Computed values

Task: estimate the DFT-PBEsol result for Sr2CdCu (R3m).
Answer: elastic tensor component C$_{13}$ 12.10 GPa, elastic tensor component C$_{33}$ 23.34 GPa, elastic tensor component C$_{44}$ 7.34 GPa, free-carrier plasma energy averaged over all directions 4.169 eV, intraband plasma frequency ω$_{p}$ (E ∥ ab) 4.304 eV and Drude plasma energy ħω_p along the c axis 3.885 eV

Task: estimate the M06-SX result for InGaP2 (P3m1).
Answer: calculated min. direct gap 1.530 eV
In experiments on Ga0.5In0.5P (alloy, F-43m), the band gap is 1.9 eV (298 K, direct, random alloy (disordered Ga/In)).

Q: What does LDA (VWN) give for RuCuTi$_{2}$ (#225) (on the lattice of RuCuAl2)?
A: The density of states N(E) averaged over approximately E$_{F}$ ± 0.2 eV is 0.752 states/eV per atom and the avg. Fermi velocity v$_{F}$ is 3.506 10⁵ m/s.

Q: What does DFT (r2SCAN) give for Ag$_{2}$CdTiS$_{2}$Se$_{2}$ (#42) (remark: without LO-TO splitting)?
A: The highest Γ-point phonon frequency is 394 1/cm.

Task: estimate the r²SCAN+D3(BJ) result for W$_{2}$MoS$_{5}$Te (#8).
Answer: harmonic mean of the directional hole effective masses 0.837 m0

Task: estimate the DFT-PBEsol result for FrCsBr$_{2}$Cl$_{2}$ (#2).
Answer: G$_{VRH}$ 4.71 GPa, polycrystalline Young's modulus (Hill) 12.10 GPa, maximum phonon frequency at Γ (simulation cell) 241.5 1/cm, energy relative to the composition-weighted average of FrBrCl and CsBrCl in their C2/m forms 0.737 meV atom⁻¹, isotropic Poisson ratio (VRH) 0.284 and longitudinal acoustic velocity (polycrystalline average) 1.986 km/s

Task: estimate the DFT-PBEsol result for HfNb$_{3}$CN$_{3}$ (#156) (on the lattice of HfZr3CN3).
Answer: density of states N(E) averaged over approximately E$_{F}$ ± 0.2 eV 0.377 states/eV per atom

Q: What does DFT (r2SCAN) give for CaLa2Pt3 (P4/mmm)?
A: The mean atomic volume is 23.4 Å3/atom.

Task: estimate the PET-MAD-S 1.6 (machine-learned potential) result for TiCuGaAl (Pmmm) (on the lattice of HfCuGaAl).
Answer: lowest Γ-point phonon frequency excluding acoustic modes (imaginary reported as negative) 100.3 1/cm

Q: What does PBEsol+DMFT give for ZrV$_{3}$Ru$_{4}$ (#229)?
A: The max. long-lived d moment (PM state) is 0.550 Bohr magnetons, the largest instantaneous d-shell moment m$_{inst}$ is 1.942 Bohr magnetons and the ratio of the quasiparticle effective mass to the band mass is 1.438.

Task: estimate the MACE-MPA-0 (machine-learned potential) result for Sc$_{3}$HfZn$_{4}$ (#123).
Answer: bulk elastic modulus 70 GPa

Q: What does vdW-DF2 give for Ba$_{2}$C (#129)?
A: The density of states N(E) averaged over approximately E$_{F}$ ± 0.2 eV is 1.544 states/eV per atom.

Q: What does DFT-PBEsol give for TaNbC (#69)?
A: The lowest Γ-point phonon frequency excluding acoustic modes (imaginary reported as negative) is 146.8 1/cm.

Task: estimate the DFT (r2SCAN) result for tetragonal AgAuCdGeTe4 (I-4, #82).
Answer: volumetric mass density 6.494 g/cm^3, average nearest-neighbor distance ⟨d$_{NN}$⟩ 2.694 angstrom, cell length a 6.402 angstrom, cell parameter along the c axis 12.48 angstrom, mean Ag–neighbor distance (4 nearest neighbors) 2.808 angstrom and mean Au–neighbor distance (4 nearest neighbors) 2.725 angstrom

Q: What does DFT-PBEsol give for Ba$_{2}$SrIn$_{2}$O$_{6}$ (#12)?
A: The ΔE$_{f}$ is -2.04 eV atom⁻¹.

Task: estimate the BEEF-vdW result for Ti$_{2}$Co (#140) (on the lattice of Zr2Co).
Answer: lowest Γ-point phonon frequency excluding acoustic modes (imaginary reported as negative) -50.87 1/cm

Q: What does DFT (r2SCAN) give for Ti$_{3}$ZnIn$_{2}$ (#123)?
A: The cell length a is 2.946 angstrom, the cell parameter along the c axis is 12.23 angstrom, the volumetric mass density is 6.861 g/cm^3, the average nearest-neighbor distance ⟨d$_{NN}$⟩ is 2.846 angstrom and the mean In–neighbor distance (12 nearest neighbors) is 2.984 angstrom.

Q: What does r²SCAN+D3(BJ) give for PbCdBr$_{2}$I$_{2}$ (#12)?
A: The calculated min. direct gap is 3.274 eV.

Task: estimate the hybrid DFT (HSE06) result for Ca3Mg (Pm-3m).
Answer: density of states N(E) averaged over approximately E$_{F}$ ± 0.2 eV 0.882 states/eV per atom

Task: estimate the PBEsol+DMFT result for ordered Zr$_{0.5}$Ti$_{0.5}$C (#123).
Answer: calculated bandgap 0.00 eV

Task: estimate the MACE-MPA-0 (machine-learned potential) result for Sc3GeO (Pm-3m).
Answer: lowest Γ-point phonon frequency excluding acoustic modes (imaginary reported as negative) 102.9 1/cm

Q: What does hybrid DFT (HSE06) give for TiPdPtGa (#216) (on the lattice of TiPdNiGa)?
A: The lowest Γ-point phonon frequency excluding acoustic modes (imaginary reported as negative) is 71.37 1/cm.

Task: estimate the MVS result for SrSnSeO$_{6}$ (#149).
Answer: m$_{e}$* 0.52 m0

Q: What does hybrid DFT (HSE06) give for LaIrGe (P63/mmc)?
A: The density of states N(E) averaged over approximately E$_{F}$ ± 0.2 eV is 0.646 states/eV per atom.

Task: estimate the PET-OMat-S (machine-learned potential) result for ordered Sc$_{0.4}$In$_{0.6}$N (#44).
Answer: ΔE$_{f}$ -0.64 eV atom⁻¹

Task: estimate the DFT (r2SCAN) result for MgCd$_{2}$Hg$_{3}$Te$_{6}$ (#156) (remark: doubtful: the gap is so narrow that the bands may be inverted).
Answer: m$_{e}$* 0.03 m0

Q: What does DFT-PBEsol give for CsVOBr4 (C2)?
A: The θ$_{D}$ from the mean sound velocity is 106.9 K.

Q: What does HISS give for YNiHgGe$_{2}$ (#119) (on the lattice of YNiHgSi2) (remark: without LO-TO splitting)?
A: The highest Γ-point phonon frequency is 336 1/cm.

Q: What does HISS give for V$_{5}$Ni (#10) (+1.5% biaxial strain in the (001) plane)?
A: The calculated bandgap is 0.00 eV.

Task: estimate the EAM (force field) result for Mg$_{4}$Co (#87).
Answer: bulk elastic modulus 49 GPa

Q: What does TASK give for BaNiZnF6 (P312)?
A: The max. atomic spin moment m$_{s}$ is 1.789 Bohr magnetons.

Task: estimate the DFT-PBEsol result for In$_{2}$GaN$_{3}$ (#44).
Answer: mean atomic volume 14.0 Å3/atom